Relaxed structures from a DFT study of AlH3(N(CH3)3) adsorbed on Al-terminated θ-CuAl2(001) precovered with 1.1 hfac per nm²

They can include metastable forms and reference structures, such as a clean host or a free molecule. Learned potentials proposed many of the starting structures, and made any amorphous part.

A slab (Al81C13Cu30F12H14NO4), relaxed in rev-vdW-DF2 with the first 60 atoms held:
155
Lattice="13.5152 0 0 0 13.5152 0 0 0 25" pbc="T T F"
Al 2.275 0.068 6
Al 5.474 0.428 6
Al 13.447 2.275 6
Al 3.131 2.635 6
Al 7.681 2.771 6
Al 10.88 3.131 6
Al 5.338 4.978 6
Al 8.537 5.338 6
Al 13.087 5.474 6
Al 2.771 5.834 6
Al 10.744 7.681 6
Al 0.428 8.041 6
Al 4.978 8.177 6
Al 8.177 8.537 6
Al 2.635 10.384 6
Al 5.834 10.744 6
Al 10.384 10.88 6
Al 0.068 11.24 6
Al 8.041 13.087 6
Al 11.24 13.447 6
Cu 0 0 7.218
Cu 9.461 1.352 7.218
Cu 5.406 2.703 7.218
Cu 1.352 4.055 7.218
Cu 10.812 5.406 7.218
Cu 6.758 6.758 7.218
Cu 2.703 8.109 7.218
Cu 12.164 9.461 7.218
Cu 8.109 10.812 7.218
Cu 4.055 12.164 7.218
Al 3.987 0.924 8.435
Al 7.186 1.284 8.435
Al 11.736 1.419 8.435
Al 1.419 1.779 8.435
Al 9.393 3.627 8.435
Al 12.591 3.987 8.435
Al 3.627 4.122 8.435
Al 6.826 4.482 8.435
Al 1.284 6.33 8.435
Al 4.482 6.69 8.435
Al 9.033 6.826 8.435
Al 12.232 7.186 8.435
Al 6.69 9.033 8.435
Al 9.889 9.393 8.435
Al 0.924 9.529 8.435
Al 4.122 9.889 8.435
Al 12.096 11.736 8.435
Al 1.779 12.096 8.435
Al 6.33 12.232 8.435
Al 9.529 12.591 8.435
Cu 0 0 9.653
Cu 9.461 1.352 9.653
Cu 5.406 2.703 9.653
Cu 1.352 4.055 9.653
Cu 10.812 5.406 9.653
Cu 6.758 6.758 9.653
Cu 2.703 8.109 9.653
Cu 12.164 9.461 9.653
Cu 8.109 10.812 9.653
Cu 4.055 12.164 9.653
Al 10.938 3.105 10.725
Al 0.091 11.227 10.732
Al 2.266 0.111 10.831
Al 5.441 0.429 10.833
Al 3.125 2.649 10.803
Al 7.726 2.82 10.823
Al 5.263 4.987 10.756
Al 13.091 5.505 10.82
Al 8.229 8.514 10.771
Al 2.625 10.368 10.825
Al 5.817 10.716 10.809
Al 7.992 13.095 10.777
Al 13.462 2.241 10.889
Al 8.565 5.358 10.89
Al 2.71 5.828 10.893
Al 10.784 7.64 10.902
Al 0.423 8.031 10.873
Al 4.966 8.173 10.889
Al 10.424 10.891 10.851
Al 11.263 13.457 10.895
Cu 9.459 1.319 12.124
Cu 5.437 2.701 12.128
Cu 10.812 5.394 12.085
Cu 6.779 6.731 12.121
Cu 2.687 8.092 12.134
Cu 8.135 10.822 12.125
Cu 4.02 12.193 12.12
Cu 0.004 13.512 12.101
Cu 1.312 4.017 12.167
Cu 12.118 9.397 12.185
Al 3.803 1.02 13.043
Al 7.132 1.137 13.028
Al 12.509 3.857 13.026
Al 6.896 4.437 13.014
Al 9.768 9.195 13.043
Al 1.721 11.923 13.01
Al 9.605 12.54 13.021
Al 3.609 4.074 13.114
Al 4.53 6.534 13.113
Al 6.705 9.031 13.077
Al 6.298 12.178 13.134
Al 9.711 3.494 13.178
Al 1.198 6.286 13.226
Al 4.18 9.973 13.168
Al 12.403 11.609 13.18
Al 0.819 9.431 13.288
Al 11.698 1.342 13.385
Al 1.278 1.786 13.391
Al 8.99 6.724 13.39
Al 12.158 7.095 13.376
O 8.317 4.147 14.27
O 11.023 12.272 14.283
H 4.33 7.171 14.705
Al 2.819 8.08 14.688
H 1.972 6.565 14.831
H 1.178 8.838 14.871
C 11.473 0.024 14.992
O 0.545 1.577 15.048
C 8.782 5.401 14.994
O 11.437 6.896 15.049
F 9.116 0.263 15.434
F 6.431 5.615 15.485
C 10.029 5.073 15.745
C 0.309 0.504 15.784
C 11.163 5.817 15.765
C 12.714 13.241 15.767
C 10.37 0.314 16.001
F 13.425 5.099 16.04
C 7.696 5.68 16.024
F 2.56 13.266 16.037
H 3.5 10.624 16.3
H 9.976 4.225 16.433
F 10.518 1.554 16.525
F 7.837 6.924 16.546
H 5.201 8.871 16.463
H 12.668 12.41 16.476
H 1.784 10.224 16.593
C 1.453 0.167 16.733
C 12.284 5.423 16.721
N 3.113 8.572 16.684
C 2.814 10.012 16.902
H 4.733 7.23 16.986
F 10.318 12.958 17.045
F 7.672 4.812 17.072
C 4.514 8.298 17.1
H 1.146 7.952 17.188
H 2.393 6.684 17.344
F 1.83 1.245 17.452
F 11.987 4.372 17.51
F 12.608 6.465 17.537
C 2.179 7.749 17.499
F 1.156 12.689 17.609
H 2.935 10.262 17.968
H 4.652 8.595 18.153
H 2.296 7.998 18.567

A slab (Al81C13Cu30F12H14NO4), relaxed in rev-vdW-DF2 with the first 60 atoms held:
155
Lattice="13.5152 0 0 0 13.5152 0 0 0 25" pbc="T T F"
Al 2.275 0.068 6
Al 5.474 0.428 6
Al 13.447 2.275 6
Al 3.131 2.635 6
Al 7.681 2.771 6
Al 10.88 3.131 6
Al 5.338 4.978 6
Al 8.537 5.338 6
Al 13.087 5.474 6
Al 2.771 5.834 6
Al 10.744 7.681 6
Al 0.428 8.041 6
Al 4.978 8.177 6
Al 8.177 8.537 6
Al 2.635 10.384 6
Al 5.834 10.744 6
Al 10.384 10.88 6
Al 0.068 11.24 6
Al 8.041 13.087 6
Al 11.24 13.447 6
Cu 0 0 7.218
Cu 9.461 1.352 7.218
Cu 5.406 2.703 7.218
Cu 1.352 4.055 7.218
Cu 10.812 5.406 7.218
Cu 6.758 6.758 7.218
Cu 2.703 8.109 7.218
Cu 12.164 9.461 7.218
Cu 8.109 10.812 7.218
Cu 4.055 12.164 7.218
Al 3.987 0.924 8.435
Al 7.186 1.284 8.435
Al 11.736 1.419 8.435
Al 1.419 1.779 8.435
Al 9.393 3.627 8.435
Al 12.591 3.987 8.435
Al 3.627 4.122 8.435
Al 6.826 4.482 8.435
Al 1.284 6.33 8.435
Al 4.482 6.69 8.435
Al 9.033 6.826 8.435
Al 12.232 7.186 8.435
Al 6.69 9.033 8.435
Al 9.889 9.393 8.435
Al 0.924 9.529 8.435
Al 4.122 9.889 8.435
Al 12.096 11.736 8.435
Al 1.779 12.096 8.435
Al 6.33 12.232 8.435
Al 9.529 12.591 8.435
Cu 0 0 9.653
Cu 9.461 1.352 9.653
Cu 5.406 2.703 9.653
Cu 1.352 4.055 9.653
Cu 10.812 5.406 9.653
Cu 6.758 6.758 9.653
Cu 2.703 8.109 9.653
Cu 12.164 9.461 9.653
Cu 8.109 10.812 9.653
Cu 4.055 12.164 9.653
Al 10.938 3.105 10.725
Al 0.09 11.228 10.732
Al 2.266 0.111 10.83
Al 5.441 0.428 10.833
Al 3.125 2.649 10.803
Al 7.725 2.82 10.823
Al 5.263 4.986 10.756
Al 13.091 5.504 10.82
Al 8.229 8.514 10.771
Al 2.625 10.368 10.825
Al 5.818 10.716 10.809
Al 7.992 13.095 10.777
Al 13.462 2.241 10.889
Al 8.565 5.357 10.89
Al 2.709 5.828 10.893
Al 10.784 7.64 10.902
Al 0.423 8.031 10.873
Al 4.966 8.173 10.888
Al 10.424 10.891 10.851
Al 11.263 13.457 10.895
Cu 9.459 1.319 12.124
Cu 5.437 2.701 12.128
Cu 10.812 5.394 12.085
Cu 6.779 6.731 12.12
Cu 2.687 8.091 12.133
Cu 8.135 10.822 12.125
Cu 4.02 12.192 12.12
Cu 0.003 13.512 12.101
Cu 1.312 4.016 12.167
Cu 12.118 9.397 12.186
Al 3.802 1.019 13.043
Al 7.132 1.137 13.027
Al 12.509 3.857 13.027
Al 6.895 4.437 13.014
Al 9.768 9.194 13.043
Al 1.722 11.924 13.01
Al 9.605 12.539 13.021
Al 3.608 4.073 13.114
Al 4.53 6.533 13.112
Al 6.707 9.03 13.078
Al 6.298 12.178 13.134
Al 9.71 3.494 13.178
Al 1.195 6.285 13.224
Al 4.182 9.97 13.166
Al 12.403 11.61 13.18
Al 0.82 9.433 13.287
Al 11.698 1.342 13.385
Al 1.277 1.786 13.391
Al 8.988 6.723 13.39
Al 12.156 7.095 13.377
O 8.316 4.147 14.269
O 11.023 12.272 14.283
H 4.331 7.173 14.702
Al 2.817 8.076 14.686
H 1.97 6.562 14.831
H 1.179 8.842 14.869
C 11.473 0.024 14.992
O 0.546 1.576 15.048
C 8.78 5.401 14.994
O 11.435 6.895 15.051
F 9.116 0.263 15.434
F 6.428 5.612 15.482
C 10.026 5.073 15.746
C 0.309 0.503 15.784
C 11.161 5.817 15.766
C 12.714 13.241 15.767
C 10.369 0.314 16
F 13.424 5.105 16.045
C 7.693 5.679 16.022
F 2.559 13.259 16.038
H 3.609 10.587 16.302
H 9.973 4.226 16.434
F 10.518 1.554 16.525
F 7.831 6.925 16.543
H 5.203 8.745 16.512
H 1.865 10.285 16.547
H 12.667 12.409 16.476
C 1.453 0.165 16.734
C 12.28 5.423 16.725
N 3.096 8.562 16.686
C 2.873 10.018 16.887
H 4.632 7.133 17.023
F 10.318 12.957 17.045
F 7.668 4.813 17.071
C 4.47 8.212 17.133
H 1.087 8.058 17.151
H 2.257 6.723 17.342
F 1.833 1.243 17.451
F 11.985 4.368 17.509
F 12.599 6.463 17.544
C 2.1 7.8 17.486
F 1.153 12.69 17.611
H 2.977 10.269 17.955
H 4.6 8.501 18.189
H 2.209 8.05 18.554

A slab (Al81C13Cu30F12H14NO4), relaxed in rev-vdW-DF2 with the first 60 atoms held:
155
Lattice="13.5152 0 0 0 13.5152 0 0 0 25" pbc="T T F"
Al 2.275 0.068 6
Al 5.474 0.428 6
Al 13.447 2.275 6
Al 3.131 2.635 6
Al 7.681 2.771 6
Al 10.88 3.131 6
Al 5.338 4.978 6
Al 8.537 5.338 6
Al 13.087 5.474 6
Al 2.771 5.834 6
Al 10.744 7.681 6
Al 0.428 8.041 6
Al 4.978 8.177 6
Al 8.177 8.537 6
Al 2.635 10.384 6
Al 5.834 10.744 6
Al 10.384 10.88 6
Al 0.068 11.24 6
Al 8.041 13.087 6
Al 11.24 13.447 6
Cu 0 0 7.218
Cu 9.461 1.352 7.218
Cu 5.406 2.703 7.218
Cu 1.352 4.055 7.218
Cu 10.812 5.406 7.218
Cu 6.758 6.758 7.218
Cu 2.703 8.109 7.218
Cu 12.164 9.461 7.218
Cu 8.109 10.812 7.218
Cu 4.055 12.164 7.218
Al 3.987 0.924 8.435
Al 7.186 1.284 8.435
Al 11.736 1.419 8.435
Al 1.419 1.779 8.435
Al 9.393 3.627 8.435
Al 12.591 3.987 8.435
Al 3.627 4.122 8.435
Al 6.826 4.482 8.435
Al 1.284 6.33 8.435
Al 4.482 6.69 8.435
Al 9.033 6.826 8.435
Al 12.232 7.186 8.435
Al 6.69 9.033 8.435
Al 9.889 9.393 8.435
Al 0.924 9.529 8.435
Al 4.122 9.889 8.435
Al 12.096 11.736 8.435
Al 1.779 12.096 8.435
Al 6.33 12.232 8.435
Al 9.529 12.591 8.435
Cu 0 0 9.653
Cu 9.461 1.352 9.653
Cu 5.406 2.703 9.653
Cu 1.352 4.055 9.653
Cu 10.812 5.406 9.653
Cu 6.758 6.758 9.653
Cu 2.703 8.109 9.653
Cu 12.164 9.461 9.653
Cu 8.109 10.812 9.653
Cu 4.055 12.164 9.653
Al 10.94 3.104 10.725
Al 0.096 11.224 10.731
Al 2.267 0.111 10.833
Al 5.44 0.43 10.834
Al 3.127 2.651 10.806
Al 7.727 2.823 10.826
Al 5.266 4.99 10.76
Al 13.091 5.5 10.821
Al 8.218 8.517 10.78
Al 2.634 10.362 10.833
Al 5.811 10.715 10.809
Al 7.99 13.095 10.775
Al 13.466 2.239 10.89
Al 8.565 5.362 10.893
Al 2.711 5.828 10.892
Al 10.776 7.642 10.897
Al 0.423 8.029 10.868
Al 4.96 8.176 10.892
Al 10.42 10.89 10.851
Al 11.262 13.456 10.896
Cu 9.46 1.321 12.125
Cu 5.443 2.705 12.131
Cu 10.815 5.392 12.084
Cu 6.778 6.74 12.127
Cu 2.684 8.087 12.131
Cu 8.129 10.821 12.125
Cu 4.019 12.194 12.118
Cu 0.005 13.506 12.102
Cu 1.317 4.014 12.171
Cu 12.117 9.399 12.178
Al 3.807 1.025 13.045
Al 7.132 1.131 13.027
Al 12.512 3.85 13.027
Al 6.9 4.445 13.022
Al 9.765 9.198 13.042
Al 1.722 11.919 13.015
Al 9.595 12.541 13.021
Al 3.619 4.088 13.111
Al 4.529 6.554 13.129
Al 6.653 9.056 13.065
Al 6.291 12.17 13.138
Al 9.712 3.497 13.18
Al 1.201 6.288 13.22
Al 4.112 9.997 13.233
Al 12.393 11.608 13.176
Al 0.82 9.428 13.286
Al 11.699 1.337 13.385
Al 1.278 1.778 13.397
Al 8.996 6.727 13.394
Al 12.164 7.103 13.357
O 8.325 4.154 14.279
O 11.012 12.271 14.28
H 4.334 7.191 14.726
Al 2.803 8.086 14.716
H 1.951 6.562 14.819
H 1.16 8.826 14.862
C 11.474 0.017 14.991
C 8.79 5.409 15.002
O 11.427 6.914 15.024
O 0.568 1.543 15.06
F 9.123 0.286 15.447
F 6.438 5.623 15.496
C 0.322 0.459 15.776
C 10.041 5.092 15.754
C 11.171 5.844 15.757
C 12.716 13.213 15.755
C 10.379 0.316 16.006
F 13.375 4.946 15.97
C 7.704 5.687 16.032
F 2.552 13.143 15.983
H 12.664 12.368 16.449
F 10.549 1.552 16.536
H 9.996 4.252 16.453
H 4.503 9.926 16.527
F 7.845 6.932 16.555
H 5.216 8.287 16.571
C 1.472 0.075 16.702
C 12.319 5.45 16.683
N 3.101 8.35 16.763
H 2.102 10.22 16.838
H 3.787 6.353 16.974
C 4.446 8.938 17.004
F 10.323 12.955 17.046
F 7.681 4.819 17.08
H 1.073 8.801 17.201
H 2.034 6.581 17.259
C 2.067 9.246 17.343
F 1.898 1.131 17.426
F 12.798 6.534 17.354
C 3.03 7.014 17.416
F 11.987 4.52 17.599
F 1.158 12.597 17.573
H 4.616 9.04 18.088
H 2.257 9.387 18.419
H 3.221 7.119 18.497

A slab (Al81C13Cu30F12H14NO4), relaxed in rev-vdW-DF2 with the first 60 atoms held:
155
Lattice="13.5152 0 0 0 13.5152 0 0 0 25" pbc="T T F"
Al 2.275 0.068 6
Al 5.474 0.428 6
Al 13.447 2.275 6
Al 3.131 2.635 6
Al 7.681 2.771 6
Al 10.88 3.131 6
Al 5.338 4.978 6
Al 8.537 5.338 6
Al 13.087 5.474 6
Al 2.771 5.834 6
Al 10.744 7.681 6
Al 0.428 8.041 6
Al 4.978 8.177 6
Al 8.177 8.537 6
Al 2.635 10.384 6
Al 5.834 10.744 6
Al 10.384 10.88 6
Al 0.068 11.24 6
Al 8.041 13.087 6
Al 11.24 13.447 6
Cu 0 0 7.218
Cu 9.461 1.352 7.218
Cu 5.406 2.703 7.218
Cu 1.352 4.055 7.218
Cu 10.812 5.406 7.218
Cu 6.758 6.758 7.218
Cu 2.703 8.109 7.218
Cu 12.164 9.461 7.218
Cu 8.109 10.812 7.218
Cu 4.055 12.164 7.218
Al 3.987 0.924 8.435
Al 7.186 1.284 8.435
Al 11.736 1.419 8.435
Al 1.419 1.779 8.435
Al 9.393 3.627 8.435
Al 12.591 3.987 8.435
Al 3.627 4.122 8.435
Al 6.826 4.482 8.435
Al 1.284 6.33 8.435
Al 4.482 6.69 8.435
Al 9.033 6.826 8.435
Al 12.232 7.186 8.435
Al 6.69 9.033 8.435
Al 9.889 9.393 8.435
Al 0.924 9.529 8.435
Al 4.122 9.889 8.435
Al 12.096 11.736 8.435
Al 1.779 12.096 8.435
Al 6.33 12.232 8.435
Al 9.529 12.591 8.435
Cu 0 0 9.653
Cu 9.461 1.352 9.653
Cu 5.406 2.703 9.653
Cu 1.352 4.055 9.653
Cu 10.812 5.406 9.653
Cu 6.758 6.758 9.653
Cu 2.703 8.109 9.653
Cu 12.164 9.461 9.653
Cu 8.109 10.812 9.653
Cu 4.055 12.164 9.653
Al 10.938 3.105 10.725
Al 0.09 11.228 10.732
Al 2.266 0.111 10.831
Al 5.441 0.429 10.833
Al 3.125 2.649 10.803
Al 7.726 2.82 10.823
Al 5.263 4.986 10.756
Al 13.091 5.504 10.819
Al 8.23 8.514 10.771
Al 2.625 10.368 10.825
Al 5.818 10.716 10.809
Al 7.992 13.095 10.777
Al 13.462 2.241 10.889
Al 8.565 5.357 10.89
Al 2.71 5.828 10.893
Al 10.784 7.64 10.902
Al 0.423 8.031 10.873
Al 4.966 8.173 10.888
Al 10.424 10.892 10.851
Al 11.263 13.457 10.895
Cu 9.459 1.319 12.124
Cu 5.437 2.701 12.128
Cu 10.812 5.394 12.085
Cu 6.779 6.731 12.121
Cu 2.687 8.091 12.134
Cu 8.135 10.822 12.125
Cu 4.02 12.192 12.12
Cu 0.003 13.512 12.101
Cu 1.312 4.016 12.167
Cu 12.118 9.397 12.186
Al 3.802 1.019 13.043
Al 7.132 1.137 13.027
Al 12.509 3.857 13.026
Al 6.896 4.436 13.014
Al 9.768 9.194 13.042
Al 1.721 11.923 13.01
Al 9.606 12.54 13.021
Al 3.608 4.073 13.114
Al 4.53 6.533 13.112
Al 6.707 9.03 13.078
Al 6.298 12.179 13.134
Al 9.712 3.494 13.179
Al 1.195 6.285 13.224
Al 4.183 9.97 13.165
Al 12.403 11.61 13.18
Al 0.819 9.432 13.287
Al 11.698 1.342 13.385
Al 1.277 1.786 13.391
Al 8.989 6.723 13.39
Al 12.156 7.096 13.377
O 8.317 4.147 14.27
O 11.024 12.272 14.283
H 4.329 7.17 14.704
Al 2.817 8.076 14.685
H 1.97 6.562 14.831
H 1.178 8.839 14.869
C 11.473 0.024 14.993
O 0.544 1.577 15.048
C 8.781 5.401 14.994
O 11.435 6.896 15.05
F 9.116 0.262 15.433
F 6.429 5.611 15.483
C 10.028 5.073 15.746
C 0.309 0.504 15.784
C 11.162 5.818 15.766
C 12.713 13.241 15.768
C 10.369 0.314 16
F 13.424 5.102 16.044
C 7.694 5.678 16.023
F 2.559 13.264 16.04
H 3.562 10.606 16.293
H 9.975 4.226 16.435
F 10.516 1.554 16.524
F 7.832 6.923 16.545
H 5.204 8.801 16.485
H 12.667 12.411 16.477
H 1.829 10.263 16.56
C 1.452 0.168 16.735
C 12.282 5.424 16.724
N 3.104 8.569 16.682
C 2.848 10.02 16.887
H 4.676 7.178 17.008
F 10.317 12.957 17.045
F 7.67 4.811 17.071
C 4.49 8.253 17.116
H 1.113 8.018 17.168
H 2.315 6.71 17.344
F 1.83 1.246 17.452
F 11.986 4.372 17.512
F 12.604 6.466 17.54
C 2.135 7.782 17.492
F 1.153 12.692 17.612
H 2.96 10.272 17.954
H 4.625 8.549 18.169
H 2.249 8.033 18.559

A slab (Al81C13Cu30F12H14NO4), relaxed in rev-vdW-DF2 with the first 60 atoms held:
155
Lattice="13.5152 0 0 0 13.5152 0 0 0 30" pbc="T T F"
Al 2.275 0.068 6
Al 5.474 0.428 6
Al 13.447 2.275 6
Al 3.131 2.635 6
Al 7.681 2.771 6
Al 10.88 3.131 6
Al 5.338 4.978 6
Al 8.537 5.338 6
Al 13.087 5.474 6
Al 2.771 5.834 6
Al 10.744 7.681 6
Al 0.428 8.041 6
Al 4.978 8.177 6
Al 8.177 8.537 6
Al 2.635 10.384 6
Al 5.834 10.744 6
Al 10.384 10.88 6
Al 0.068 11.24 6
Al 8.041 13.087 6
Al 11.24 13.447 6
Cu 0 0 7.218
Cu 9.461 1.352 7.218
Cu 5.406 2.703 7.218
Cu 1.352 4.055 7.218
Cu 10.812 5.406 7.218
Cu 6.758 6.758 7.218
Cu 2.703 8.109 7.218
Cu 12.164 9.461 7.218
Cu 8.109 10.812 7.218
Cu 4.055 12.164 7.218
Al 3.987 0.924 8.435
Al 7.186 1.284 8.435
Al 11.736 1.419 8.435
Al 1.419 1.779 8.435
Al 9.393 3.627 8.435
Al 12.591 3.987 8.435
Al 3.627 4.122 8.435
Al 6.826 4.482 8.435
Al 1.284 6.33 8.435
Al 4.482 6.69 8.435
Al 9.033 6.826 8.435
Al 12.232 7.186 8.435
Al 6.69 9.033 8.435
Al 9.889 9.393 8.435
Al 0.924 9.529 8.435
Al 4.122 9.889 8.435
Al 12.096 11.736 8.435
Al 1.779 12.096 8.435
Al 6.33 12.232 8.435
Al 9.529 12.591 8.435
Cu 0 0 9.653
Cu 9.461 1.352 9.653
Cu 5.406 2.703 9.653
Cu 1.352 4.055 9.653
Cu 10.812 5.406 9.653
Cu 6.758 6.758 9.653
Cu 2.703 8.109 9.653
Cu 12.164 9.461 9.653
Cu 8.109 10.812 9.653
Cu 4.055 12.164 9.653
Al 0.117 11.217 10.724
Al 2.268 0.083 10.828
Al 3.112 2.618 10.793
Al 7.696 2.777 10.824
Al 10.92 3.107 10.767
Al 5.33 4.966 10.828
Al 8.532 5.319 10.808
Al 13.115 5.501 10.848
Al 2.793 5.81 10.751
Al 10.689 7.697 10.769
Al 4.971 8.217 10.823
Al 8.138 8.542 10.837
Al 5.817 10.742 10.8
Al 10.425 10.93 10.816
Al 7.979 13.1 10.78
Al 5.424 0.421 10.852
Al 13.455 2.245 10.878
Al 0.443 8.059 10.905
Al 2.646 10.352 10.886
Al 11.261 13.465 10.89
Cu 9.467 1.311 12.12
Cu 5.407 2.705 12.139
Cu 10.83 5.416 12.123
Cu 6.724 6.763 12.138
Cu 2.696 8.11 12.101
Cu 12.158 9.439 12.121
Cu 8.121 10.823 12.139
Cu 13.506 13.513 12.086
Cu 1.292 4.004 12.168
Cu 4.008 12.136 12.17
Al 12.461 3.794 13.032
Al 4.43 6.582 13.046
Al 6.497 9.12 13.045
Al 9.835 9.268 13.024
Al 1.684 11.955 13.018
Al 9.602 12.541 13.024
Al 3.796 1.002 13.051
Al 7.141 1.174 13.05
Al 9.442 3.587 13.102
Al 3.585 4.077 13.12
Al 6.944 4.455 13.077
Al 9.01 6.799 13.116
Al 12.245 7.161 13.052
Al 6.292 12.207 13.128
Al 1.522 6.227 13.153
Al 12.421 11.606 13.189
Al 11.676 1.317 13.391
Al 1.266 1.761 13.383
Al 0.882 9.448 13.409
Al 3.98 9.904 13.392
O 0.16 6.866 14.278
O 11.021 12.252 14.274
O 0.569 1.515 15.044
C 0.622 8.125 15
O 3.182 9.648 15.01
C 11.476 13.512 14.996
F 11.776 8.341 15.409
F 9.122 0.205 15.452
C 0.339 0.418 15.749
C 12.724 13.185 15.746
F 5.186 7.681 15.84
C 1.86 7.805 15.767
C 2.98 8.568 15.752
F 2.516 12.971 15.82
C 10.378 0.286 16.009
C 13.026 8.422 16
H 12.683 12.327 16.423
F 10.512 1.541 16.505
H 1.814 6.974 16.477
F 13.148 9.683 16.484
C 4.169 8.187 16.627
C 1.522 13.499 16.611
F 12.976 7.582 17.054
F 10.352 12.955 17.072
F 2.067 1.032 17.265
F 4.677 9.258 17.266
F 3.882 7.243 17.54
F 1.206 12.556 17.521
H 13.212 2.677 18.232
H 11.069 3.681 18.665
H 12.633 1.087 18.84
C 13.105 2.044 19.123
H 13.302 5.225 19.215
H 10.425 2.12 19.277
H 0.584 1.853 19.546
C 10.944 3.052 19.556
N 12.277 2.751 20.127
H 10.35 3.599 20.299
Al 13.212 4.514 20.662
H 11.63 0.952 21.074
C 12.124 1.904 21.333
H 1.069 3.933 21.267
H 12.13 5.103 21.696
H 13.116 1.7 21.757
H 11.521 2.441 22.076

A slab (Al81C13Cu30F12H14NO4), relaxed in rev-vdW-DF2 with the first 60 atoms held:
155
Lattice="13.5152 0 0 0 13.5152 0 0 0 30" pbc="T T F"
Al 2.275 0.068 6
Al 5.474 0.428 6
Al 13.447 2.275 6
Al 3.131 2.635 6
Al 7.681 2.771 6
Al 10.88 3.131 6
Al 5.338 4.978 6
Al 8.537 5.338 6
Al 13.087 5.474 6
Al 2.771 5.834 6
Al 10.744 7.681 6
Al 0.428 8.041 6
Al 4.978 8.177 6
Al 8.177 8.537 6
Al 2.635 10.384 6
Al 5.834 10.744 6
Al 10.384 10.88 6
Al 0.068 11.24 6
Al 8.041 13.087 6
Al 11.24 13.447 6
Cu 0 0 7.218
Cu 9.461 1.352 7.218
Cu 5.406 2.703 7.218
Cu 1.352 4.055 7.218
Cu 10.812 5.406 7.218
Cu 6.758 6.758 7.218
Cu 2.703 8.109 7.218
Cu 12.164 9.461 7.218
Cu 8.109 10.812 7.218
Cu 4.055 12.164 7.218
Al 3.987 0.924 8.435
Al 7.186 1.284 8.435
Al 11.736 1.419 8.435
Al 1.419 1.779 8.435
Al 9.393 3.627 8.435
Al 12.591 3.987 8.435
Al 3.627 4.122 8.435
Al 6.826 4.482 8.435
Al 1.284 6.33 8.435
Al 4.482 6.69 8.435
Al 9.033 6.826 8.435
Al 12.232 7.186 8.435
Al 6.69 9.033 8.435
Al 9.889 9.393 8.435
Al 0.924 9.529 8.435
Al 4.122 9.889 8.435
Al 12.096 11.736 8.435
Al 1.779 12.096 8.435
Al 6.33 12.232 8.435
Al 9.529 12.591 8.435
Cu 0 0 9.653
Cu 9.461 1.352 9.653
Cu 5.406 2.703 9.653
Cu 1.352 4.055 9.653
Cu 10.812 5.406 9.653
Cu 6.758 6.758 9.653
Cu 2.703 8.109 9.653
Cu 12.164 9.461 9.653
Cu 8.109 10.812 9.653
Cu 4.055 12.164 9.653
Al 2.794 5.809 10.748
Al 0.118 11.216 10.725
Al 2.268 0.083 10.83
Al 3.112 2.616 10.792
Al 7.696 2.778 10.826
Al 10.92 3.106 10.767
Al 5.329 4.965 10.828
Al 8.533 5.319 10.807
Al 13.116 5.5 10.849
Al 10.689 7.695 10.768
Al 4.971 8.22 10.823
Al 8.14 8.541 10.836
Al 5.818 10.742 10.798
Al 10.424 10.93 10.819
Al 7.981 13.099 10.78
Al 5.427 0.42 10.85
Al 13.454 2.242 10.88
Al 0.443 8.058 10.903
Al 2.645 10.352 10.884
Al 11.26 13.466 10.894
Cu 9.465 1.312 12.12
Cu 5.408 2.705 12.138
Cu 10.83 5.413 12.123
Cu 6.724 6.764 12.137
Cu 2.695 8.112 12.103
Cu 12.155 9.437 12.121
Cu 8.122 10.82 12.139
Cu 13.506 13.509 12.085
Cu 1.291 3.999 12.169
Cu 4.009 12.136 12.17
Al 7.137 1.171 13.048
Al 12.46 3.79 13.031
Al 4.427 6.575 13.035
Al 12.243 7.159 13.05
Al 6.497 9.119 13.043
Al 9.832 9.263 13.026
Al 1.689 11.954 13.02
Al 9.592 12.542 13.033
Al 3.8 1.002 13.051
Al 9.443 3.586 13.107
Al 3.584 4.074 13.12
Al 6.945 4.455 13.077
Al 1.514 6.226 13.143
Al 9.007 6.791 13.122
Al 6.293 12.202 13.128
Al 12.422 11.605 13.189
Al 11.675 1.314 13.404
Al 1.268 1.752 13.383
Al 0.874 9.452 13.399
Al 3.974 9.903 13.395
O 0.161 6.871 14.278
O 11.017 12.241 14.263
O 0.55 1.495 15.031
C 0.629 8.131 14.995
O 3.209 9.654 15.029
C 11.461 13.501 14.998
F 9.098 0.16 15.408
F 11.786 8.367 15.421
C 0.321 0.407 15.749
C 1.868 7.81 15.76
C 2.988 8.573 15.76
F 2.533 13.052 15.822
C 12.704 13.176 15.755
F 5.217 7.742 15.916
C 10.347 0.25 16.002
C 13.04 8.429 16.002
H 12.659 12.331 16.446
F 10.45 1.493 16.517
H 1.82 6.974 16.463
F 13.179 9.678 16.503
C 1.502 13.5 16.62
C 4.156 8.199 16.665
F 12.987 7.573 17.048
F 10.304 12.893 17.037
F 1.988 1.024 17.328
F 4.607 9.267 17.356
F 1.212 12.503 17.475
F 3.864 7.223 17.551
H 7.365 7.263 17.834
H 8.669 6.163 18.406
H 8.924 7.93 18.436
C 8.181 7.133 18.567
H 5.819 6.216 19.443
H 6.176 8.659 19.507
N 7.654 7.183 19.95
H 7.151 5.132 19.98
C 6.662 6.1 20.146
H 7.765 9.29 20.063
C 7.018 8.498 20.2
H 9.732 5.473 20.804
H 10.126 8.186 20.876
H 6.289 6.138 21.177
H 6.654 8.528 21.234
Al 9.216 6.921 21.285
H 8.412 6.999 22.673
